First-principles data

A N–Na defect pair (NO–NaMg) in magnesium monoxide (MgO) in Fm3̄m, #225 (charge 0, spin 1, about C2v symmetry, nucleus: O with 5 Mg at 2.02 to 2.12 Å and 1 Na at 2.22 Å, 3.08 Å from the atom with the most spin, mean of 4 alike) was studied in r2SCAN on HSE06 geometries (remark: in a test radical the isotropic part was over 25% off the all-electron value), where its ¹⁷O hyperfine coupling (Axx + Ayy + Azz)/3 equals -2.17 MHz and its anisotropic ¹⁷O hyperfine coupling constant b (A∥ = a + 2b) equals -2.75 MHz. A N–N defect pair (NO–NO) in cubic yttrium sesquioxide in Ia3̄, #206 (charge +1, spin 1/2, about C2 symmetry, nucleus: O with 4 Y at 2.24 to 2.33 Å, 2.97 Å from the atom with the most spin, mean of 2 alike) was studied in r2SCAN on HSE06 geometries (remark: in a test radical the isotropic part was over 25% off the all-electron value), where its ¹⁷O hyperfine coupling (Axx + Ayy + Azz)/3 equals 0.79 MHz and its anisotropic ¹⁷O hyperfine coupling constant b (A∥ = a + 2b) equals -0.10 MHz. Cu on Zn's site next to a vacancy of O in wurtzite ZnO in P63mc (charge 0, spin 1/2, about Cs symmetry, nucleus: O with 1 Cu at 1.95 Å and 3 Zn at 1.97 to 2.00 Å, 1.95 Å from the atom with the most spin, mean of 2 alike) was studied in HSE06 hybrid DFT (remark: this charge is never the stable one), where its ¹⁷O hyperfine coupling (Axx + Ayy + Azz)/3 equals -14.1 MHz, its anisotropic ¹⁷O hyperfine coupling constant b (A∥ = a + 2b) equals -9.29 MHz, its nuclear quadrupole coupling constant of ¹⁷O equals -1.00 MHz, its asymmetry parameter of the electric-field-gradient (EFG) tensor equals 0.45, its net unpaired spin inside the atomic Voronoi polyhedron equals 0.050 electrons and its local s-channel spin population (PAW-sphere projection) equals 0.002 electrons. Within HSE06 hybrid DFT, a Ga–Y defect pair (GaAl–YAl) in alpha-aluminum(III) oxide (charge -1, spin 1/2, about C1 symmetry, nucleus: O with 2 Al at 1.70 to 1.78 Å and 1 Y at 2.03 Å, 2.39 Å from the atom with the most spin) (remark: this charge is never the stable one) is found to have a ¹⁷O hyperfine coupling (Axx + Ayy + Azz)/3 of -76.8 MHz, an anisotropic ¹⁷O hyperfine coupling constant b (A∥ = a + 2b) of -13.2 MHz, a nuclear quadrupole coupling constant of ¹⁷O of -2.59 MHz, an asymmetry parameter of the electric-field-gradient (EFG) tensor of 0.58, a net unpaired spin inside the atomic Voronoi polyhedron of 0.096 electrons and a local s-channel spin population (PAW-sphere projection) of 0.008 electrons. Within r2SCAN on HSE06 geometries, a W-on-Ge substitution (WGe) in argutite (germanium(IV) oxide) (charge +1, spin 1/2, about D2h symmetry, nucleus: O with 3 Ge at 1.85 to 1.92 Å, 4.51 Å from the atom with the most spin, mean of 4 alike) (remark: in a test radical the isotropic part was over 25% off the all-electron value) is found to have a ¹⁷O hyperfine coupling (Axx + Ayy + Azz)/3 of -2.20 MHz and an anisotropic ¹⁷O hyperfine coupling constant b (A∥ = a + 2b) of -0.59 MHz. Within PBEsol on HSE06 geometries, C on O's site next to Y on Zr's site in monoclinic ZrO2 in P21/c (charge 0, spin 1/2, on the O site with 3 Zr at a mean 2.09 Å, about C1 symmetry, nucleus: O with 1 C at 1.44 Å and 3 Zr at 2.24 to 2.26 Å, 1.44 Å from the atom with the most spin) is found to have a ¹⁷O hyperfine coupling (Axx + Ayy + Azz)/3 of -4.09 MHz, an anisotropic ¹⁷O hyperfine coupling constant b (A∥ = a + 2b) of -12.4 MHz, a nuclear quadrupole coupling constant of ¹⁷O of -6.70 MHz and a net unpaired spin inside the atomic Voronoi polyhedron of 0.079 electrons. A N–P defect pair (NO–PSi) in zircon-type hafnium(IV) silicate (charge -1, spin 1/2, about C1 symmetry, nucleus: O with 1 Si at 1.61 Å and 2 Hf at 2.18 to 2.19 Å, 2.19 Å from the atom with the most spin, the higher in isotropic coupling's size of 2 such) was studied in PBEsol on HSE06 geometries (remark: this charge is never the stable one; not a gapped ground state in this method), where its ¹⁷O hyperfine coupling (Axx + Ayy + Azz)/3 equals 5.73 MHz, its anisotropic ¹⁷O hyperfine coupling constant b (A∥ = a + 2b) equals -0.67 MHz and its net unpaired spin inside the atomic Voronoi polyhedron equals 0.028 electrons. A Mg–Ta defect pair (MgHf–TaHf) in ferroelectric orthorhombic hafnium(IV) oxide (charge 0, spin 1/2, about C1 symmetry, nucleus: O with 2 Hf at 1.99 to 2.08 Å and 1 Mg at 2.14 Å, 2.66 Å from the atom with the most spin) was studied in HSE06 hybrid DFT (remark: this charge is never the stable one; the electron may be partly the host's own), where its ¹⁷O hyperfine coupling (Axx + Ayy + Azz)/3 equals -6.42 MHz, its anisotropic ¹⁷O hyperfine coupling constant b (A∥ = a + 2b) equals -6.44 MHz, its nuclear quadrupole coupling constant of ¹⁷O equals -1.16 MHz, its asymmetry parameter of the electric-field-gradient (EFG) tensor equals 0.52, its net unpaired spin inside the atomic Voronoi polyhedron equals 0.035 electrons and its local s-channel spin population (PAW-sphere projection) equals 0.001 electrons. Within PBEsol on HSE06 geometries, a Ga–N defect pair (GaHf–NO) in ordered Hf₀.₅Zr₀.₅O₂ in Pc, #7 (polar orthorhombic phase, Hf and Zr in alternate (001) planes, charge +1, spin 1/2, on the O site with 2 Hf and 1 Zr at a mean 2.11 Å, about C1 symmetry, nucleus: O with 1 Hf at 2.11 Å, 2 Zr at 2.11 to 2.23 Å and 1 Ga at 2.15 Å, 2.97 Å from the atom with the most spin) is found to have a ¹⁷O hyperfine coupling (Axx + Ayy + Azz)/3 of -2.32 MHz, an anisotropic ¹⁷O hyperfine coupling constant b (A∥ = a + 2b) of -1.27 MHz, a nuclear quadrupole coupling constant of ¹⁷O of -1.64 MHz and a net unpaired spin inside the atomic Voronoi polyhedron of 0.007 electrons. Within PBEsol on HSE06 geometries, a Re-on-Ga substitution (ReGa) in β-gallium sesquioxide in C2/m, #12 (charge +2, spin 1, on the Ga site with 6 O at a mean 2.00 Å, about C1 symmetry, nucleus: O with 2 Ga at 1.87 to 2.01 Å and 1 Re at 1.98 Å, 1.98 Å from the atom with the most spin) is found to have a ¹⁷O hyperfine coupling (Axx + Ayy + Azz)/3 of -3.01 MHz, an anisotropic ¹⁷O hyperfine coupling constant b (A∥ = a + 2b) of -6.66 MHz, a nuclear quadrupole coupling constant of ¹⁷O of 4.69 MHz and a net unpaired spin inside the atomic Voronoi polyhedron of 0.151 electrons. Within r2SCAN on HSE06 geometries, a Zr–Na defect pair (Zr(Si)–Naᵢ) in α-quartz silicon(IV) oxide in P3₂21, #154 (charge 0, spin 1/2, about C1 symmetry, nucleus: O with 2 Si at 1.62 to 1.63 Å, 3.32 Å from the atom with the most spin) (remark: this charge is never the stable one; in a test radical the isotropic part was over 25% off the all-electron value) is found to have a ¹⁷O hyperfine coupling (Axx + Ayy + Azz)/3 of -14.4 MHz and an anisotropic ¹⁷O hyperfine coupling constant b (A∥ = a + 2b) of -1.65 MHz. Within PBEsol on HSE06 geometries, a La–H defect pair (La(Zr)–Hᵢ) in zirconium(IV) silicate (ZrSiO₄) in I4₁/amd, #141 (charge +1, spin 1/2, about C1 symmetry, nucleus: O with 1 Si at 1.68 Å, 1 Zr at 2.22 Å and 1 La at 2.58 Å, with the most spin) (remark: this charge is never the stable one) is found to have a ¹⁷O hyperfine coupling (Axx + Ayy + Azz)/3 of -27.8 MHz, an anisotropic ¹⁷O hyperfine coupling constant b (A∥ = a + 2b) of -47.5 MHz, a nuclear quadrupole coupling constant of ¹⁷O of -4.20 MHz and a net unpaired spin inside the atomic Voronoi polyhedron of 0.311 electrons. A C-on-O substitution (CO) in rutile tin(IV) oxide in P4₂/mnm, #136 (charge +3, spin 1/2, about C1 symmetry, nucleus: O with 3 Sn at 2.03 to 2.12 Å, 2.75 Å from the atom with the most spin) was studied in r2SCAN on HSE06 geometries (remark: this charge is never the stable one; a lower, rearranged state exists; in a test radical the isotropic part was over 25% off the all-electron value), where its ¹⁷O hyperfine coupling (Axx + Ayy + Azz)/3 equals -27.3 MHz and its anisotropic ¹⁷O hyperfine coupling constant b (A∥ = a + 2b) equals -9.78 MHz. A Ru-on-Ti substitution (RuTi) in rutile titanium(IV) oxide in P4₂/mnm, #136 (charge +2, spin 1, about C2 symmetry, nucleus: O with 3 Ti at 1.93 to 1.99 Å, 3.98 Å from the atom with the most spin, mean of 2 alike) was studied in HSE06 hybrid DFT, where its ¹⁷O hyperfine coupling (Axx + Ayy + Azz)/3 equals -0.59 MHz, its anisotropic ¹⁷O hyperfine coupling constant b (A∥ = a + 2b) equals -0.55 MHz, its nuclear quadrupole coupling constant of ¹⁷O equals 1.70 MHz, its asymmetry parameter of the electric-field-gradient (EFG) tensor equals 0.81, its net unpaired spin inside the atomic Voronoi polyhedron equals 0.005 electrons and its p-projected spin magnetization within the atom's PAW sphere equals 0.004 electrons. Within r2SCAN on HSE06 geometries, an O–O defect pair (OC–OC) in diamond (carbon) (charge +1, spin 1/2, about Cs symmetry, nucleus: O with 2 C at 1.40 Å, part of the defect, 2.03 Å from the atom with the most spin) (remark: in a test radical the isotropic part was over 25% off the all-electron value) is found to have a ¹⁷O hyperfine coupling (Axx + Ayy + Azz)/3 of -217 MHz and an anisotropic ¹⁷O hyperfine coupling constant b (A∥ = a + 2b) of -14.2 MHz. An Y–H defect pair (Y(La)–Hᵢ) in hexagonal lanthanum sesquioxide (charge 0, spin 1/2, about Cs symmetry, nucleus: O with 4 La at 2.36 to 2.44 Å and 1 H at 2.45 Å, 2.45 Å from the atom with the most spin, mean of 2 alike) was studied in r2SCAN on HSE06 geometries (remark: this charge is never the stable one; in a test radical the isotropic part was over 25% off the all-electron value), where its ¹⁷O hyperfine coupling (Axx + Ayy + Azz)/3 equals -14.5 MHz and its anisotropic ¹⁷O hyperfine coupling constant b (A∥ = a + 2b) equals -10.8 MHz. A N–N defect pair (NO–NO) in indium gallium zinc oxide (InGaZnO₄) in P2/m, #10 (Ga and Zn ordered in rows, charge +1, spin 1/2, on the O site with 2 Ga and 2 Zn at a mean 1.99 Å and the O site with 2 Ga and 2 Zn at a mean 1.99 Å, about C2h symmetry, nucleus: O with 2 Ga at 1.87 to 1.93 Å and 2 Zn at 1.98 to 2.25 Å, 2.83 Å from the atom with the most spin, mean of 4 alike) was studied in HSE06 hybrid DFT, where its ¹⁷O hyperfine coupling (Axx + Ayy + Azz)/3 equals 2.33 MHz, its anisotropic ¹⁷O hyperfine coupling constant b (A∥ = a + 2b) equals -1.68 MHz, its nuclear quadrupole coupling constant of ¹⁷O equals -4.20 MHz, its asymmetry parameter of the electric-field-gradient (EFG) tensor equals 0.87, its net unpaired spin inside the atomic Voronoi polyhedron equals 0.007 electrons and its p-projected spin magnetization within the atom's PAW sphere equals 0.006 electrons. Within DD-PBE0 on HSE06 geometries, a Bi-on-In substitution (BiIn) in bixbyite diindium trioxide in Ia3̄, #206 (charge +1, spin 1/2, on the In site with 6 O at a mean 2.19 Å, about C2 symmetry, nucleus: O with 3 In at 2.16 to 2.25 Å and 1 Bi at 2.25 Å, 2.25 Å from the atom with the most spin, mean of 2 alike) is found to have a ¹⁷O hyperfine coupling (Axx + Ayy + Azz)/3 of -40.1 MHz, an anisotropic ¹⁷O hyperfine coupling constant b (A∥ = a + 2b) of -19.3 MHz, a nuclear quadrupole coupling constant of ¹⁷O of 0.67 MHz and a net unpaired spin inside the atomic Voronoi polyhedron of 0.113 electrons.